Relaxed structures from a DFT study of interstitial H near the interface of amorphous HfO2 on amorphous Al2O3

They can include metastable forms and reference structures, such as a clean host or a free molecule. Learned potentials proposed many of the starting structures, and made any amorphous part.

A periodic cell (Al52HHf40O158, charge -1), relaxed in HSE06:
251
Lattice="11 0 0 0 11 0 0 0 23.3476" pbc="T T T"
Al 7.77 5.753 0.016
Al 3.312 7.201 0.055
O 0.76 4.554 0.164
Hf 0.039 6.59 0.281
Hf 4.71 2.313 0.446
Hf 1.192 9.554 0.356
O 2.404 0.217 0.517
O 9.68 3.094 0.517
O 3.766 5.495 0.55
O 7.112 7.288 0.621
Hf 8.174 1.853 0.808
Hf 4.51 10.032 1.004
Hf 8.044 8.978 1.11
O 1.724 7.658 1.197
O 10.017 8.24 1.172
O 4.417 7.855 1.371
O 8.594 10.996 1.456
O 7.458 5.017 1.623
O 1.01 1.993 1.688
O 6.304 9.864 1.83
Hf 5.354 5.847 1.9
O 4.388 1.141 1.99
O 5.056 3.768 1.964
O 10.174 5.654 2.028
Hf 0.068 3.809 2.175
O 0.806 9.956 2.329
O 7.022 1.761 2.561
O 3.357 9.945 2.632
Hf 2.345 0.764 2.767
O 1.621 4.466 3.091
Hf 2.886 8.01 3.125
Hf 10.62 8.455 3.163
O 8.432 9.073 3.193
O 3.879 6.28 3.341
Hf 8.429 5.292 3.378
Hf 7.37 10.929 3.427
O 9.535 3.49 3.525
O 6.595 6.484 3.535
Hf 5.327 2.639 3.668
O 1.128 7.309 3.767
O 3.523 1.827 4.145
O 9.425 7.005 4.191
O 9.014 0.598 4.437
O 7.102 3.959 4.354
O 1.286 0.877 4.455
O 4.553 4.235 4.626
Hf 2.659 5.101 4.65
O 6.349 9.741 4.737
Hf 7.5 7.968 4.815
O 3.299 8.556 4.973
O 10.741 9.203 5.011
O 6.504 1.514 5.069
Hf 8.425 2.511 5.08
Hf 10.785 0.147 5.504
O 1.924 3.478 5.574
Hf 5.755 5.557 5.672
O 7.787 6.032 5.738
O 5.797 7.574 5.923
O 10.093 5.011 6.036
Hf 10.644 7.141 6.022
O 4.237 0.255 6.118
Hf 2.688 1.623 6.13
O 1.385 6.013 6.063
Hf 4.697 9.273 6.106
O 10.288 2.077 6.216
O 8.563 8.648 6.313
O 3.848 5.847 6.5
O 1.464 0.026 6.817
O 8.103 3.181 6.92
O 4.397 2.805 6.999
Hf 0.645 4.093 7.025
Hf 5.705 1.214 7.22
O 0.998 8.204 7.291
O 7.76 0.824 7.374
O 9.972 10.614 7.421
O 6.311 5.01 7.541
Hf 8.483 5.095 7.459
Hf 2.598 6.929 7.715
O 1.671 2.436 7.824
O 9.794 6.782 7.797
Hf 8.038 9.829 7.783
O 5.941 10.14 7.772
O 3.713 8.704 7.905
Hf 9.391 1.758 8.124
Hf 0.702 9.928 8.335
O 10.102 3.766 8.412
O 1.509 5.313 8.423
Hf 4.895 4.04 8.631
O 3.885 0.802 8.722
O 6.004 2.348 8.947
O 7.957 8.374 9.099
O 0.056 0.914 9.331
O 4.089 5.911 9.307
O 8.425 5.42 9.512
Hf 4.269 9.96 9.502
Hf 2.17 1.688 9.653
O 3.199 3.528 9.704
Hf 9.474 7.223 9.789
O 2.107 10.341 9.774
O 10.966 8.691 9.863
O 8.691 10.613 9.859
O 8.76 2.243 9.974
O 2.201 7.289 9.973
O 5.682 8.472 10.065
Hf 2.13 5.197 10.325
Hf 9.584 4.003 10.524
O 0.801 3.671 10.567
O 5.875 10.934 10.567
O 5.631 4.009 10.784
Hf 7.322 9.453 10.836
Hf 5.553 1.891 10.878
Hf 4.474 7.127 10.899
O 10.621 5.953 10.985
Hf 10.06 0.705 11.147
O 3.662 1.5 11.265
Hf 1.46 8.873 11.345
O 3.56 8.941 11.281
O 8.537 7.859 11.5
O 1.215 1.362 11.605
H 8.194 0.546 11.951
Al 6.536 4.786 12.038
O 3.191 5.912 12.04
O 6.173 6.539 12.001
O 10.073 2.572 12.067
O 8.266 4.463 12.056
O 10.878 10.089 12.124
Al 0.779 3.059 12.24
Al 2.681 1.181 12.729
O 6.45 2.119 12.694
Al 10.739 6.226 12.744
O 1.098 7.411 12.827
Al 7.551 7.382 12.935
O 7.001 9.166 12.909
O 0.552 4.685 13.111
O 2.071 10.444 13.236
Al 8.138 1.454 13.383
O 2.178 2.868 13.359
O 9.09 6.336 13.573
Al 2.732 6.612 13.642
O 4.203 0.658 13.65
O 9.737 0.698 13.797
O 6.581 4.63 13.841
Al 0.275 10.682 13.867
Al 8.368 4.6 13.971
O 3.511 8.202 14.01
Al 5.593 1.556 14.172
O 8.657 2.882 14.341
Al 3.55 10.023 14.254
O 7.004 0.523 14.516
O 4.37 5.9 14.494
Al 6.861 9.742 14.583
Al 1.487 4.059 14.664
O 6.771 7.36 14.694
O 0.838 1.202 14.901
Al 10.213 2.12 14.968
Al 4.906 7.574 15.002
Al 5.386 4.637 15.113
O 1.923 5.815 15.06
O 5.193 9.524 15.219
O 10.815 9.647 15.231
O 5.22 2.832 15.368
O 10.835 3.805 15.409
O 8.213 9.214 15.614
O 8.408 5.232 15.808
O 3.058 10.806 15.783
Al 8.196 7.343 15.879
Al 2.18 1.345 16.035
O 2.4 3.192 15.979
O 9.962 7.099 16.221
Al 9.321 10.442 16.338
O 9.657 1.239 16.385
Al 10.22 5.196 16.448
Al 0.037 8.472 16.518
O 4.34 7.401 16.669
Al 2.221 6.254 16.796
O 5.838 4.901 16.872
Al 4.34 10.332 16.995
Al 5.494 2.439 17.14
O 1.614 7.931 17.153
O 5.266 0.771 17.31
Al 7.62 4.686 17.335
O 7.236 2.874 17.375
O 0.691 5.532 17.374
O 7.357 7.195 17.482
O 7.999 0.001 17.609
Al 8.495 1.674 17.588
O 10.333 9.72 17.641
O 2.457 1.56 17.747
Al 2.525 3.398 17.773
Al 5.623 7.661 17.809
O 3.173 5.198 17.864
O 9.569 4.397 17.952
O 5.531 9.381 18.016
O 2.958 10.087 18.21
O 4.389 3.2 18.402
Al 4.878 5.017 18.434
Al 2.111 8.673 18.688
Al 6.876 10.275 18.703
O 1.164 3.571 18.957
O 9.129 2.073 19.15
Al 0.143 5.072 19.051
O 7.606 5.156 19.072
O 5.303 6.613 19.162
Al 10.686 10.399 19.242
Al 2.679 0.529 19.251
Al 8.009 6.996 19.268
O 9.729 6.891 19.522
O 7.654 8.887 19.504
O 0.853 0.653 19.574
Al 8.807 3.864 19.591
O 0.668 9.002 19.672
O 1.116 6.274 19.988
O 3.044 7.953 19.966
O 6.697 0.457 20.091
Al 1.002 2.332 20.206
O 2.754 2.025 20.276
O 5.34 4.473 20.263
Al 3.969 3.253 20.395
O 9.441 10.798 20.398
Al 8.258 1.304 20.536
Al 0.002 7.577 20.474
O 3.77 10.676 20.547
O 10.254 4.248 20.56
O 7.818 3.064 20.849
Al 2.688 6.35 20.812
Al 5.721 6.122 20.978
O 7.254 7.016 20.983
O 2.982 4.573 21.142
Al 7.246 8.748 21.212
Al 3.975 8.921 21.158
Al 5.278 0.336 21.256
O 5.061 2.282 21.425
O 5.662 9.409 21.517
Al 6.382 3.524 21.646
O 4.326 7.002 21.724
O 0.501 2.457 21.921
Al 9.526 10.649 22.148
O 0.056 8.106 22.181
O 8.472 1.042 22.304
Al 10.382 3.909 22.374
O 6.41 5.133 22.398
O 8.367 9.338 22.447
O 1.948 6.396 22.458
O 9.437 5.565 22.748
O 3.134 9.003 22.805
Al 2.517 4.615 22.922
O 0.064 10.973 22.881
O 5.171 0.417 23.032
O 2.847 2.853 23.244
Al 1.368 1.622 23.299
O 6.63 2.758 23.294

A periodic cell (Al104HHf80O316, charge +1), relaxed in HSE06:
501
Lattice="11 11 0 -11 11 0 0 0 23.3476" pbc="T T T"
Al 3.311 7.173 0.024
Al 3.315 18.169 0.008
O 0.761 15.525 0.148
O 0.757 4.522 0.153
Hf 0.049 6.56 0.246
Hf 0.052 17.561 0.23
Hf 1.196 9.516 0.343
Hf 1.195 20.511 0.345
Hf -6.298 13.295 0.427
Hf 4.7 13.291 0.433
O -1.325 3.074 0.512
O 3.761 5.465 0.535
O -8.591 11.182 0.533
O 2.416 11.183 0.531
O -1.321 14.079 0.508
O 3.763 16.462 0.52
O -3.85 7.274 0.596
O 7.141 7.272 0.604
Hf -2.824 12.843 0.792
Hf 8.172 12.838 0.798
Hf -6.47 9.995 0.963
Hf 4.523 9.999 0.978
Hf 8.084 8.945 1.087
Hf -2.92 8.951 1.075
O 1.751 18.612 1.149
O 1.748 7.622 1.165
O -0.932 8.242 1.151
O -0.928 19.235 1.155
O -6.572 7.831 1.321
O 4.424 7.829 1.338
O -2.399 10.99 1.467
O 8.593 10.981 1.477
O -3.539 4.994 1.588
O -3.536 15.991 1.575
O 0.997 1.951 1.685
O 1 12.952 1.678
O -4.671 9.833 1.788
O 6.323 9.822 1.807
Hf -5.651 5.811 1.853
Hf 5.345 5.817 1.858
O -5.936 14.756 1.948
O -0.824 5.642 2.01
O 4.402 12.143 2
O -6.589 12.152 1.997
O 5.058 14.751 1.952
O -0.812 16.653 2.012
Hf 0.085 14.781 2.144
Hf 0.069 3.782 2.152
O 0.877 9.883 2.348
O 0.894 20.84 2.36
O -7.557 9.94 2.63
O 3.426 9.937 2.644
O -3.935 12.766 2.605
O 7.063 12.758 2.614
Hf -8.647 11.724 2.748
Hf 2.353 11.732 2.753
Hf 2.906 19.003 3.045
O 1.631 4.429 3.057
Hf 2.894 8.001 3.07
O 1.636 15.407 3.069
Hf -0.342 8.368 3.151
O -2.548 9.043 3.159
O 8.448 9.016 3.168
Hf -0.32 19.306 3.157
Hf -2.573 5.274 3.33
O 3.906 6.283 3.331
Hf -2.562 16.263 3.3
O 3.902 17.28 3.31
Hf -3.601 10.897 3.361
Hf 7.396 10.889 3.361
O -1.461 3.495 3.535
O -4.405 6.472 3.491
O -1.451 14.494 3.526
O -4.387 17.459 3.51
Hf -5.709 13.627 3.648
O 1.171 7.216 3.705
Hf 5.294 13.646 3.667
O 1.207 18.164 3.686
O -7.523 12.834 4.122
O 3.488 12.833 4.139
O -1.574 6.976 4.182
O -1.576 17.945 4.205
O -3.918 3.965 4.329
O -3.898 14.977 4.337
O -9.737 11.84 4.438
O 1.266 11.875 4.448
O -2.024 11.579 4.479
O 8.971 11.557 4.477
Hf 2.61 5.143 4.606
O -6.479 15.232 4.59
O 4.504 15.245 4.606
Hf 2.592 16.192 4.609
Hf -3.527 7.937 4.73
Hf 7.476 7.928 4.745
O -4.634 9.752 4.715
O 6.402 9.751 4.759
O -7.77 8.524 4.932
O 3.241 8.526 4.951
O -0.227 9.176 4.986
Hf -2.602 13.518 5.043
Hf 8.388 13.507 5.044
O -0.234 20.133 4.982
O -4.537 12.566 5.135
O 6.454 12.565 5.151
Hf -0.225 11.123 5.488
Hf 10.766 11.094 5.473
O 1.889 3.514 5.57
Hf -5.285 5.563 5.628
O 1.907 14.543 5.594
Hf -5.276 16.557 5.612
O -3.246 6.036 5.725
O -3.251 17.048 5.792
O -5.22 7.59 5.873
O 5.756 7.58 5.85
Hf -6.36 9.271 6.011
Hf 4.651 9.288 6.022
O -0.92 5.118 6.144
O 1.359 6.065 6.051
Hf -0.452 7.201 6.088
O -6.833 11.245 6.057
O 4.175 11.267 6.091
Hf -8.374 12.628 6.082
Hf 2.632 12.648 6.093
O 1.296 17.074 6.06
Hf -0.534 18.178 6.138
O -0.719 2.064 6.172
O -2.42 8.617 6.22
O -0.716 13.097 6.195
O -0.963 16.098 6.183
O -2.405 19.561 6.27
O 3.799 16.902 6.448
O 3.834 5.805 6.503
O -9.587 11.019 6.824
O 1.411 11.042 6.835
O -2.876 3.188 6.898
O -6.688 13.78 6.927
O -2.888 14.172 6.914
Hf 0.648 4.147 7.026
O 4.352 13.819 6.998
Hf 0.641 15.146 7.032
Hf -5.356 12.22 7.146
Hf 5.655 12.244 7.181
O 0.933 8.213 7.327
O -1.098 10.636 7.414
O 9.907 10.619 7.408
O 0.854 19.2 7.361
O -4.717 5.019 7.504
Hf -2.564 5.127 7.473
O -3.27 11.82 7.495
O 7.738 11.826 7.493
O -4.731 15.995 7.503
Hf -2.622 16.093 7.502
Hf -3.075 9.835 7.583
Hf 7.928 9.843 7.585
Hf 2.536 17.974 7.647
Hf 2.578 6.952 7.659
O -5.122 10.12 7.675
O 5.89 10.122 7.684
O 1.6 2.438 7.836
O -7.324 8.717 7.832
O 3.714 8.696 7.833
O 1.592 13.442 7.847
O -1.413 6.954 7.855
O -1.468 17.855 7.96
Hf -1.568 1.809 8.071
Hf -1.583 12.794 8.081
O -0.925 3.812 8.414
O 1.5 5.356 8.415
Hf 0.65 9.946 8.365
O 1.511 16.35 8.415
Hf 0.669 20.974 8.363
O -0.954 14.846 8.459
Hf -6.188 15.034 8.521
O -7.17 11.79 8.645
Hf 4.907 15.035 8.618
O 3.879 11.8 8.675
O -5.069 13.335 8.854
O 6.016 13.358 8.92
O 4.101 5.921 9.28
O 4.144 16.899 9.313
O 0.001 0.814 9.368
O -2.61 9.266 9.382
O 8.396 9.264 9.384
Hf 4.285 9.937 9.414
Hf -6.719 9.957 9.414
O -0.01 11.815 9.383
O -2.61 5.491 9.528
Hf -8.783 12.678 9.613
Hf 2.226 12.663 9.616
O 3.192 3.535 9.692
O 2.129 10.346 9.739
O 3.216 14.512 9.67
O -2.83 16.43 9.667
O -8.868 10.353 9.767
Hf -1.571 7.344 9.867
O -0.001 8.692 9.923
O 2.266 18.324 9.939
Hf -1.497 18.425 9.895
O 0.017 19.712 9.95
O -2.116 2.182 9.991
O 2.249 7.325 9.953
O -5.21 8.496 10.011
O 5.78 8.464 10.009
O -2.126 13.184 9.997
Hf 2.182 5.244 10.302
Hf 2.25 16.242 10.284
O 5.852 10.949 10.428
O -5.152 11.007 10.428
Hf -1.414 4.061 10.516
Hf -1.298 15 10.537
O -5.251 15.058 10.542
O 0.79 3.798 10.562
O 0.85 14.785 10.57
Hf -5.388 12.974 10.846
O 5.634 14.989 10.78
Hf -6.456 7.165 10.866
Hf 4.498 7.153 10.862
Hf 5.596 12.903 10.87
O -0.474 6.056 11.009
Al -3.984 16.123 11.031
O -0.493 17.032 10.988
Hf -3.769 9.631 11.066
Hf 7.231 9.606 11.073
O -7.343 8.985 11.246
O 3.638 8.976 11.237
Hf -0.811 0.855 11.297
Hf -0.804 11.824 11.309
O 3.716 12.507 11.255
O -7.26 12.564 11.251
Hf 1.524 8.894 11.357
Hf 1.556 19.925 11.39
O -2.628 7.893 11.49
O -2.596 18.877 11.507
O 1.293 1.455 11.58
O 1.294 12.435 11.594
O -2.776 11.312 11.773
O 8.243 11.27 11.764
O 6.238 6.479 11.868
O -2.751 4.437 12.037
Al -4.479 4.763 12.044
O 3.22 5.956 12.012
O -4.852 6.506 12.007
O -2.723 15.411 12.015
O 3.233 16.959 12.009
O -0.831 2.708 12.109
O -0.022 10.108 12.117
O -0.792 13.701 12.091
O -0.016 21.127 12.11
Al 0.87 3.179 12.23
Al 0.919 14.159 12.236
Al -8.255 12.221 12.719
Al 2.751 12.193 12.735
O -4.583 13.145 12.743
O 6.461 13.075 12.692
Al -0.256 6.272 12.768
O 1.117 7.444 12.826
Al -0.237 17.254 12.752
O 1.116 18.436 12.811
Al -3.513 7.334 12.965
O -4.17 9.097 12.99
O 6.817 9.063 12.995
Al -3.525 18.305 12.964
O 0.645 4.777 13.104
O 0.656 15.759 13.093
O -8.881 10.45 13.205
O 2.125 10.451 13.222
Al -2.894 12.329 13.333
Al 8.112 12.334 13.319
H -4.557 14.729 13.346
O 2.228 2.903 13.37
O 2.258 13.892 13.38
O -1.922 17.301 13.529
O -1.934 6.333 13.554
Al 2.736 6.601 13.631
O -6.771 11.624 13.638
Al 2.752 17.595 13.632
O 4.251 11.628 13.652
O -1.174 11.74 13.663
O 9.818 11.741 13.666
O -4.423 4.605 13.836
Al -10.676 10.675 13.875
Al 0.336 10.666 13.882
O -4.408 15.507 13.931
Al -2.605 15.561 13.922
Al -2.636 4.544 13.96
O -7.476 8.194 14
O 3.54 8.185 13.992
Al -5.409 12.507 14.22
Al 5.621 12.545 14.191
O -2.355 13.82 14.246
O -2.379 2.809 14.283
Al -7.438 10.012 14.263
Al 3.575 10.007 14.266
O 4.373 5.862 14.482
O -3.993 11.461 14.511
O 7.017 11.469 14.511
O 4.37 16.874 14.481
Al 1.506 4.081 14.682
O 6.753 7.239 14.707
O -4.252 7.316 14.731
Al -4.176 9.688 14.663
Al 6.823 9.712 14.652
Al 1.52 15.075 14.687
O 0.849 1.192 14.893
Al -0.796 2.111 14.909
O 0.855 12.192 14.895
Al -0.784 13.112 14.903
Al -6.114 7.538 15.021
Al 4.893 7.526 15.02
O 1.946 5.829 15.076
Al 5.388 15.618 15.116
O 1.945 16.824 15.069
O -0.19 9.63 15.212
Al -5.67 15.603 15.176
O -0.2 20.629 15.203
O -0.183 3.804 15.34
O -5.835 9.499 15.285
O 5.178 9.481 15.283
O -0.175 14.803 15.334
O -5.816 13.79 15.392
O 5.221 13.815 15.368
O -2.781 9.17 15.616
O 8.203 9.156 15.603
O -2.589 5.199 15.789
O -7.943 10.808 15.775
O 3.06 10.795 15.778
O -2.585 16.2 15.779
Al -2.799 7.29 15.883
Al -2.805 18.279 15.88
O 2.387 3.193 15.992
Al -8.821 12.341 16.04
Al 2.187 12.334 16.043
O 2.393 14.184 15.995
O -1.028 7.071 16.203
O -1.03 18.07 16.188
Al -1.685 10.405 16.348
Al 9.305 10.398 16.34
O -1.386 12.206 16.298
O 9.618 12.196 16.306
Al -0.771 5.174 16.434
Al -0.77 16.174 16.425
Al 0.045 8.447 16.504
Al 0.042 19.447 16.495
O 4.325 7.345 16.683
O -6.685 7.351 16.683
Al 2.246 6.244 16.815
Al 2.249 17.244 16.809
O -5.162 15.876 16.889
O 5.842 15.88 16.87
Al -6.664 10.304 16.998
Al 4.34 10.312 17.002
Al 5.497 13.416 17.141
O 1.612 18.914 17.143
O 1.616 7.914 17.151
Al -5.507 13.4 17.166
Al -3.373 4.657 17.326
O -5.71 11.729 17.304
O 5.284 11.744 17.282
O -3.764 13.843 17.346
Al -3.367 15.651 17.32
O 0.703 16.497 17.349
O 0.706 5.495 17.355
O 7.24 13.847 17.351
O -3.643 7.161 17.48
O -3.646 18.161 17.477
O -0.651 9.699 17.628
O -2.99 10.967 17.604
O 8.003 10.96 17.6
Al -2.502 12.646 17.554
Al 8.493 12.641 17.554
O -0.661 20.691 17.622
O -8.524 12.549 17.746
O 2.475 12.542 17.749
Al 2.526 3.386 17.784
Al -5.382 7.626 17.812
Al 5.619 7.633 17.816
Al 2.532 14.38 17.785
O -1.427 4.37 17.93
O 3.185 5.174 17.888
O -1.433 15.367 17.919
O 3.18 16.174 17.888
O -5.473 9.345 18.023
O 5.529 9.352 18.025
O -8.048 10.07 18.197
O 2.96 10.068 18.205
O -6.603 14.169 18.415
O 4.401 14.171 18.404
Al 4.892 15.986 18.44
Al 4.893 4.988 18.458
Al 2.113 8.655 18.686
Al -4.122 10.245 18.698
Al 6.884 10.239 18.707
Al 2.11 19.655 18.677
O 1.16 14.543 18.948
O 1.161 3.546 18.954
Al 0.142 5.049 19.036
Al 0.146 16.047 19.029
O -1.882 2.043 19.121
O -3.388 5.121 19.064
O -1.878 13.049 19.12
O -3.39 16.12 19.059
O -5.686 6.582 19.167
O 5.319 6.591 19.175
Al -0.305 10.378 19.231
Al -8.319 11.509 19.247
Al -0.31 21.378 19.224
Al -2.988 6.963 19.265
Al 2.686 11.507 19.252
Al -2.992 17.958 19.266
O -1.266 6.856 19.502
O 7.656 8.847 19.506
O -3.341 8.857 19.5
O -1.269 17.856 19.497
Al -2.188 3.83 19.576
O -10.147 11.633 19.555
O 0.86 11.631 19.563
Al -2.187 14.834 19.574
O 0.67 8.982 19.667
O 0.668 19.983 19.659
O 3.053 18.928 19.943
O 1.12 6.252 19.966
O 3.053 7.927 19.953
O 1.121 17.254 19.954
O -4.296 11.43 20.083
O 6.706 11.425 20.087
Al 0.999 2.308 20.201
Al 1.006 13.308 20.199
O -8.25 12.997 20.282
O 2.758 12.999 20.277
O -5.654 15.447 20.264
O 5.354 15.441 20.263
O -1.55 10.786 20.381
O 9.448 10.78 20.382
Al -7.03 14.221 20.389
Al 3.981 14.22 20.386
Al 0.004 18.55 20.444
O -0.741 4.215 20.543
Al 0.004 7.55 20.454
O -7.216 10.652 20.528
O 3.783 10.651 20.539
Al -2.736 12.281 20.52
Al 8.264 12.279 20.525
O -0.741 15.222 20.539
Al 2.689 6.32 20.788
O -3.17 14.04 20.845
Al 2.694 17.318 20.773
O 7.834 14.037 20.853
Al -5.274 6.095 20.973
Al 5.721 6.099 20.98
O -3.735 6.986 20.988
O -3.731 17.978 20.999
O 2.986 4.545 21.129
Al -7.018 8.899 21.134
Al 3.982 8.897 21.144
O 2.989 15.543 21.117
Al -3.748 8.722 21.207
Al 7.253 8.716 21.215
Al -5.715 11.315 21.244
Al 5.288 11.311 21.252
O -5.932 13.256 21.414
O 5.071 13.252 21.42
O -5.333 9.384 21.528
O 5.669 9.38 21.529
Al -4.614 14.498 21.634
Al 6.389 14.498 21.638
O -6.673 6.977 21.706
O 4.324 6.978 21.718
O 0.489 2.422 21.916
O 0.494 13.428 21.91
Al -1.453 10.639 22.125
Al 9.545 10.631 22.127
O 0.064 8.079 22.162
O 0.058 19.078 22.153
O -2.514 12.024 22.297
O 8.482 12.015 22.303
Al -0.62 14.877 22.35
Al -0.621 3.877 22.354
O -4.597 5.106 22.4
O 1.944 6.359 22.435
O -2.609 9.325 22.426
O 8.391 9.316 22.434
O -4.607 16.105 22.4
O 1.945 17.358 22.419
O -1.552 5.538 22.724
O -1.555 16.538 22.723
O -7.874 8.982 22.776
O 3.129 8.982 22.787
Al 2.511 4.581 22.903
O -10.929 10.948 22.89
O 0.079 10.957 22.881
Al 2.515 15.58 22.891
O -5.832 11.405 23.02
O 5.177 11.399 23.03
O -8.166 13.82 23.235
O 2.837 13.819 23.229
Al 1.357 1.581 23.292
Al -3.22 5.734 23.329
Al 1.36 12.577 23.286
O -4.372 13.733 23.289
O 6.627 13.733 23.296
Al -3.225 16.741 23.315
